Simulation summary

| compound | space group | case | theory | remark | formation enthalpy [eV] |
|---|---|---|---|---|---|
| Ti3NTe | #63 | neutral H_i defect, 30-atom cell, μi = μi(pure element) | HSE06 | doubtful: it includes the strain energy of another functional's geometry | -0.44 |
| Y3RhPd2InSn2 | #8 | neutral Pd_i defect, 27-atom cell, μi = μi(pure element) | PBEsol | - | 1.50 |